r2SCAN gives V₃S₅ (P1̄, #2) a volume of 17.7 Å³ per atom.

r²SCAN+U and HSE06 gives Li₆CoCl₈ Suzuki phase a static dielectric constant of 10.3.

r2SCAN gives CuGeON (Pmc2₁, #26) (at a temperature of 600 K) a frequency below which heat is carried in 100 nm grains (50%) of 90 cm-1 and a frequency below which heat is carried in 100 nm grains (90%) of 260 cm-1.

r²SCAN+rVV10 gives TiSnS₃ (Pnma, #62) a highest phonon frequency of 376 cm-1, a highest longitudinal phonon frequency at gamma of 376 cm-1, a mean phonon frequency of 199 cm-1, a Debye temperature of the mean phonon frequency of 381 K, a widest phonon gap of 0 cm-1 and a zero point energy of 36.9 meV/atom.

HSE06 + SOC predicts that Ba₃SrSi₂ (Pmc2₁, #26) has a undoped carriers of each sign (300 K) of 1.3e+14 per cm³, a undoped carriers of each sign (600 K) of 1.6e+17 per cm³ and a undoped carriers of each sign (900 K) of 2.8e+18 per cm³.

r2SCAN predicts that Ga₂Si₂O₇ (P2₁/c, #14) has a rms displacement at 298 K (Ga, a) of 0.073 Å, a rms displacement at 298 K (Ga, b) of 0.066 Å, a rms displacement at 298 K (Ga, c) of 0.067 Å, a rms displacement at 298 K (Si, a) of 0.061 Å, a rms displacement at 298 K (Si, b) of 0.061 Å and a rms displacement at 298 K (Si, c) of 0.066 Å.

r2SCAN predicts that tetragonal zircon bismuth vanadate (I4₁/amd, #141) has a band gap's slope at 300 K (by vibrations at a fixed lattice) of -0.57 meV/K, a band gap's zero point shift (by vibrations at a fixed lattice) of -394 meV and a band gap's shift at 300 K (by vibrations at a fixed lattice) of -497 meV.

r2SCAN predicts that double perovskite Sr₂TmSbO₆ (at a temperature of 300 K) has a frequency below which heat is carried (50%) of 59 cm-1 and a frequency below which heat is carried (90%) of 170 cm-1.

r2SCAN gives Cu2AlSe2S (Cc) a rms displacement along one axis at 0 K (Cu) of 0.050 Å, a rms displacement along one axis at 0 K (Al) of 0.053 Å, a rms displacement along one axis at 0 K (Se) of 0.043 Å and a rms displacement along one axis at 0 K (S) of 0.050 Å.

HSE06 gives Zn₄B₆O₁₂Te (I4̄3m, #217) an electronic permittivity of 3.39, a refractive index of 1.84, a birefringence of 0.000, a reflectance below the gap of 0.088 and an electronic polarisability of 24.6 Å³ per formula unit.

r2SCAN predicts that Ba₃Ru₂O₉ (R3̄c, #167) (remark: without LO-TO splitting) has a highest zone-center phonon frequency of 762 cm⁻¹.

r²SCAN + SOC gives ZnIr₂S₄ (Fd3̄m, #227) (remark: The undoped crystal's own electrons and holes change the coefficient by 10 μV/K or more up to 10¹⁸ per cm³ at 900 K, and the second set's often at heavier doping and lower temperature too. Those values hang on the gap, and on giving electrons and holes the same relaxation time. r2SCAN usually makes a gap too narrow. HSE06 gives these bands a gap of 2.13 eV) a undoped carriers of each sign (900 K) of 2.2e+17 per cm³.